| Compound | Symmetry | System | Theory | Remark | Result |
|---|---|---|---|---|---|
| glassy SiO2 | - | reaction Si-O + NH3 → Si-NH2 + H-O of one molecule with one Si-O bond, single 1.63 Å bond picked for low TS energy, attacked Si 4-fold coordinated by O, leaving O 2-fold coordinated by Si, bond angle at that O 143° | transition-state theory on r2SCAN+rVV10 | not checked against measurements; a learned potential made the glass; other bonds change too; no tunnelling or back reaction | log₁₀ k_eff (effective rate per bond in s⁻¹, equilibrium with 1 bar gas, 400 °C) 1.6; log₁₀ k_eff (effective rate per bond in s⁻¹, equilibrium with 1 bar gas, 900 °C) 3.1 |
| gas-phase ion-pair formation e⁻ + n-Si4H10 → SiH3SiHSiH2SiH3⁺ + H⁻ + e⁻ | - | parent molecule: tetrasilane | ωB97M-V//ωB97X-D3(BJ) | not checked against measurements | thermodynamic threshold (T = 0 K) 9.48 eV |
| amorphous In-Ga-Zn oxide (In:Ga:Zn = 3:1:2) | - | Ga atom (bonded to 5 O; 3.58 Å from the defect) at an O vacancy (charge 0; the missing O was bonded to 1 In, 1 Ga and 2 Zn; nearest metals In at 1.4 Å, Zn at 1.8 Å, Zn at 2.6 Å, Ga at 3.0 Å and Ga at 3.6 Å) | LAK on r2SCAN geometries | such values missed their lab check; a learned potential made the glass | ⁷¹Ga quadrupole coupling constant (C_Q) -12.6 MHz |
| gas-phase electron-impact dissociative ionization GeF2Cl + e⁻ → Cl⁺ + GeF2 + 2e⁻ | - | - | CCSD(T)//ωB97X-D3(BJ) | not checked against measurements | thermodynamic threshold (T = 0 K) 14.47 eV |
| BaNi2Ge2 (barium nickel germanide) | #139 | r²SCAN geometry | LAK + Boltzmann transport with a constant mean free path | the same calculation in r2SCAN missed its lab check; so anisotropic that a polycrystal's value can lie far from the mean | 1/(e·abs(mean RH)) at 295 K 4.72 ×10²² cm⁻³; carrier Hall mobility normalised to a mean free path of 1 nm at 295 K 0.973 cm²/(V s) |
| AlN(0001), with NH2 on three in four of the top Al atoms and NH3 on the rest | - | tetraisopropoxohafnium adsorbed, 1.00 nm² cell, gas at 10 Pa | transition-state theory on rev-vdW-DF2//r2SCAN+rVV10 | not checked against measurements; crowded by its periodic images; the polar slab has an unscreened field | log10(θ) at adsorption-desorption equilibrium for the intact molecule, 250 °C, reactions ignored -6.8 |
| H2O* + O* → 2 OH* on the Ru(10-15) surface | - | - | optB88-vdW//rev-vdW-DF2 | not checked against measurements | surface reaction energy ΔE, each adsorbate in its own cell -0.46 eV |
| (21-30)-plane 180° domain wall of wz-MgSe | - | IDB* with kinks 2.5 u.c. apart, migration step = shift of the existing kinks | DFT-r2SCAN | not checked against measurements | σDW 86 mJ/m²; DW migration barrier (whole wall, one step) 63.0 mJ/m²; change in polarization across the domain wall 100.4 μC cm⁻² |
| diamond-cubic germanium | #227 | vacancy–Sb complex (V_{Ge}–Sb_{Ge}), μ_tot(q = 0) = 1 μB, μ_tot(q = -1) = 2 μB | HISS | the spin is unsure; the carrier changes its orbital on the way; such barriers missed their lab check, and real ones can be far lower | Marcus barrier for electron capture in charge state 0 1.00 eV; non-radiative hole-capture barrier by Marcus theory, starting from charge state -1 0.09 eV |
| gaseous BH2(NHtBu) | - | name: (tert-butylamino)borane | ωB97M-V//ωB97X-D3(BJ) | not checked against measurements | adiabatic ionization energy 9.29 eV |
| lanthanum-doped wurtzite GaN (4.17% of cation sites) | - | fully relaxed, single Ga46La2N48 SQS | r2SCAN+rVV10 | - | mass density ρ 6.177 g/cm³; effective frequency of polar phonons polarized perpendicular to c 527 cm^-1; effective polar phonon frequency along c 505 cm^-1 |
| NiAl (CsCl prototype), Σ3 (111)[1-10] symmetric tilt grain boundary, Co on Al site | - | segregation site: most compressed Al, boundary area per solute atom = 0.57 nm² | DFT-r2SCAN | not checked against measurements | ΔE_seg from a substitutional site in bulk NiAl (negative = attractive) -0.07 eV |
| bare Cu(111) | - | ordered monolayer of the sulfonic acid C18H38O3S (R-SO3H → RSO3* + ½ H2, R = octadecyl), 4.55 molecules per nm², 1 per cell | r2SCAN+rVV10 on rev-vdW-DF2 geometries | this kind of calculation missed its lab check; such changes were mostly too negative | work function change upon coating -1.51 eV |
| pristine TiO2-terminated (001) facet of SrTiO3 in its tetragonal phase | - | etch step *Ti + *OH + HCl(g) → *Ti-Cl + H2O(g) (HCl turning OH into H2O, with its Cl going to Ti; once the site has reacted with 1 HCl), surface unit cell of 1.21 nm² | r2SCAN+rVV10 | - | zero-point correction to the activation barrier from the adsorbed state 0.01 eV; zero-point vibrational energy correction to the TS energy, with separated reactants as the zero of energy 0.04 eV; zero-point energy change upon adsorption prior to reaction 0.02 eV; zero-point correction to ΔEr, non-interacting reactants to non-interacting products 0.04 eV |
| charge-compensated Ga-doped tetragonal Hf0.5Zr0.5O2 (P42/nmc) with Ga on 6.25% of cation sites and vacancies on 1.56% of O sites | - | Hf15Zr15Ga2O63 SQS supercell, one configuration, matched to the polar phase's (111) plane at 0% biaxial strain, own lowest-energy orientation | r2SCAN+rVV10 | the tetragonal cell is distorted, and is tetragonal only on average | average dynamical charge of Ga, Born (transverse) 3.29 e; average dynamical charge of Hf, Born (transverse) 5.22 e; average dynamical charge of Zr, Born (transverse) 5.35 e; average dynamical charge of O, Born (transverse) -2.62 e |
| amorphous In-Ga-O with In:Ga = 2:1 | - | O atom (bonded to 2 In and 2 Ga at 1.89 to 2.23 Å), sample 2, generated by quenching, no defect introduced | LAK on r2SCAN geometries | such values missed their lab check; a learned potential made the glass | NQCC C_Q for ¹⁷O -1.44 MHz |